{"formula": "Si(100)-(2×1), with one H on each dimer atom", "case": "etch step Cl2(g) → Cl (on a further Si and a further Si) + Cl (on a further Si), with the surface's Si-Si parted (the first reaction of Cl2 near the Si-Si back bond of (*Si)SiCl3; once the site has reacted with 2 HCl), 1.18 nm² cell", "xc": "transition-state theory on r²SCAN+rVV10", "remark": "this method missed its lab check on barriers; a lower path may exist; another bond may react more easily", "log10 of the rate of crossing the barrier in s⁻¹ (from the gas at 1 Torr, per free site, 25 °C)": -0.8, "log10 of the rate of crossing the barrier in s⁻¹ (from the gas at 1 Torr, per free site, 250 °C)": 0.6, "log10 of the rate of crossing the barrier in s⁻¹ (from the gas at 1 Torr, per free site, 600 °C)": 1.5, "log10 of the rate constant of crossing the barrier in s⁻¹ (from the adsorbed state, 25 °C)": 5.0, "log10 of the rate constant of crossing the barrier in s⁻¹ (from the adsorbed state, 250 °C)": 7.9, "log10 of the rate constant of crossing the barrier in s⁻¹ (from the adsorbed state, 600 °C)": 9.5}